Calculated properties

a-In-Zn-O (cation ratio In:Zn = 1:1), Zn atom (bonded to 4 O; 3.50 Å from the defect) at interstitial H (charge -1; as a hydroxyl; nearest metals Zn at 2.7 Å, In at 2.7 Å, In at 2.8 Å, Zn at 2.8 Å and In at 3.0 Å) / r2SCAN meta-GGA (remark: such values missed their lab check; a learned potential made the glass; it may ionize in a larger cell; metals trap two of the electrons, and in HSE06 such forms are almost never as stable as charge +1; includes a lasting rearrangement of the glass; the sign means little, as η is near 1) / quadrupole coupling C_Q of ⁶⁷Zn 21.8 MHz / field-gradient asymmetry η 0.96
amorphous SiO₂ with 4.1 OH/nm², reaction O-H* + Ir(acac)3 → O-Ir(acac)2* + Hacac (Ir(acac)3 = tris(acetylacetonato)iridium) at a full inhibitor layer of (dimethylamino)trimethylsilane (bound by SiMe3(NMe2) + H* → SiC3H9* + C2H7N; 2.8 per nm²), less one molecule per cell,, 1.45 nm² periodic slab model / r2SCAN+rVV10 (remark: not checked against measurements; from a constrained structure, not a true saddle; one patch of a glass that a learned potential made; the slab has a lower form; the top may be a constrained point on the way into the layer) / transition-state energy (relative to the separated reactants) 1.13 eV
C in place of Si at the CoSi(001) (B20) / TiN(111) (Ti-terminated) coincidence interface, one solute per 1.15 nm² of interface, lattice-matched at 6:15 surface cells with a 0° twist, mismatch strain of 1.5% and -2.4% taken up by TiN / RPBE (remark: the same calculation in r2SCAN missed its lab check; an idealized interface, with no sites tried inside the TiN; the interface was relaxed in a higher electronic state; the conductor would break within itself first) / Rice-Wang change in the work of separation per solute atom (negative if embrittling) (solute on the TiN fracture surface) 0.47 eV
intermediate in the aqueous cleavage of the Si-O bond of Si(OH)3-OSiH3 (a cluster model of SiO2) by F⁻ with NH4⁺, 3 further explicit waters, etchant at 1 mol/L, its parts already together, associative path; at this point: adduct / ωB97M-V/SMD//B3LYP-D4 / Si-O Wiberg bond order (bond to the leaving group) 0.53 / intrinsic atomic orbital charge on the central Si 1.90 e / intrinsic atomic orbital charge on the leaving O -1.02 e / Si-F Wiberg bond order (new bond) 0.47
benzaldehyde adsorbed on Si(100)-(2×1), with one OH and one H on each dimer, and every OH on the same side of the row, undissociated, 0.85 molecules/nm² / r2SCAN+rVV10 (remark: at best metastable, as a reacted form is lower in r2SCAN+rVV10) / deformation energy of the surface 0.25 eV / deformation energy of the adsorbate 0.04 eV / interaction energy of the deformed adsorbate and surface -1.16 eV / nonlocal dispersion term of the adsorption energy -0.33 eV
C11b MoSi₂(110)/S/C11b MoSi₂(110) junction with 7.1 S atoms/nm², bottom-to-top order, close-packed directions parallel / r2SCAN meta-GGA (remark: an idealized interface) / mean Bader charge of the interlayer's S atoms -1.23 e / shortest S-Si distance 2.22 Å / shortest S-Mo distance 2.44 Å
low-density a-InGaZnO₄ model with ρ = 4.75 g·cm⁻³, Ga atom (bonded to 4 O at 1.81 to 1.90 Å) (the lower in coupling of 2 such), sample 8, generated by quenching, no defect introduced / LAK on r2SCAN geometries (remark: such values missed their lab check; a learned potential made the glass) / quadrupole coupling C_Q of ⁷¹Ga 12.9 MHz
[Hg(H₂O)₆]^2+ + NH₂OH <=> [Hg(NH₂OH)(H₂O)₅]^2+ + H₂O (aqueous), ligand, in any protonation state: hydroxylamine / LC-ωPBE-D3(BJ)/SMD//B3LYP-D4 with no outer waters (remark: the same calculation in ωB97M-V/SMD missed its lab check; the method's mean absolute error on like measurements is 8.8 log units) / log10 of the binding constant at 25 °C 6.6
gas-phase reaction BF3(NCMe) → BF3 + MeCN, NCMe: acetonitrile / PBE0-D3(BJ) (remark: this method missed its lab check) / bond dissociation enthalpy at 298 K 33.2 kJ/mol / reaction entropy at 298 K and 1 bar 136 J/(mol K)
rutile-type TiO₂ with 4 Ga and 4 Ta substituted on the Ti sublattice per 8-formula-unit cell, most stable configuration found, fully relaxed, P-421m symmetry, ideal rutile axes, a ≤ b / PBEsol on r2SCAN+rVV10 geometries (remark: this method missed its lab check) / optical permittivity along a 5.10 / optical permittivity along b 5.10 / optical permittivity along c 5.45
annealed layer of randomly deposited Cl (4.1 atoms/nm²) on Si-terminated fluorite CoSi₂(111), slab cut with its surface layer 0.77 Å above the adjacent (Co) layer, cell cross section 147 Å², mean of 2 samples / LAK + Boltzmann transport (remark: the same calculation in r2SCAN missed its lab check on pure metals) / diffuseness 1 - p of electron scattering (share of drift momentum lost, 0 if specular) 0.818 / added resistivity times thickness per surface of a thick film 15.59 μΩ cm nm
SiO₂/Si₃N₄ stack, N atom (bonded to 4 Si at 1.79 to 1.83 Å; 1.8 Å from the defect's centre; 5.6 Å into the amorphous Si3N4 from the interface) at a Si dangling bond (backed by three N) (charge +1; 6.4 Å into the amorphous Si3N4 from the interface) in a stack / r2SCAN ΔSCF on HSE06 geometries (remark: atoms' shifts narrowly missed their lab check; one small model of the interface) / core-level N 1s binding-energy shift (relative to the mean line inside the amorphous Si3N4 without the defect) 1.96 eV
wurtzite BeO (P6₃mc), Li_Be center, charge state -1, free-carrier scattering neglected, defect concentration 1 × 10²⁰ cm⁻³, T = 300 K, RTA / HSE06 (partly with r2SCAN force constants) + T-matrix and Boltzmann transport (remark: the same calculation in r2SCAN missed its lab check on dopants that give free carriers; the defect's scattering is probably a little low) / phonon frequency (below which 50% of the heat is carried) 8.7 THz / phonon mean free path (below which 50% of the heat is carried) 63 nm
O atom elimination from W(O)H upon gas-phase electron capture to leave the WH⁻ anion / ωB97M-V//ωB97X-D3(BJ) (remark: not checked against measurements) / thermochemical threshold energy at 0 K 6.12 eV
cobalt (0001) with 100% of its fcc hollows filled by adsorbed H, reaction SiMe3(NMe2) → SiMe3* + NMe2* (with further changes of bonds; SiMe3(NMe2) = (dimethylamino)trimethylsilane), 0.84 nm² periodic slab model / r2SCAN+rVV10 / Si-N distance at the transition state (a bond that the reaction breaks) 2.44 Å / lower bound on the transition state's imaginary frequency 161 cm-1
NiSi(010) (clean surface, Pnma indexing, b = shortest axis), surface Ni atom (bonded to 4 Si, and to Cl of the adsorbate; 0.1 Å above the adsorbate-free surface's top heavy atom) beside reacted PCl3 (split into Cl2P (on Ni and Si) and Cl (on Si)), coverage = 0.89/nm2 / RPBE ΔSCF on r2SCAN+rVV10 geometries (remark: its lab check passed, but had no case like this; the thin slab distorts; the surface is metastable, as it has a lower form; its calibration, in a metal, may not carry over; other products may be lower) / core-level Ni 2p3/2 binding energy (from the Fermi level, calibrated to one measured line) 852.80 eV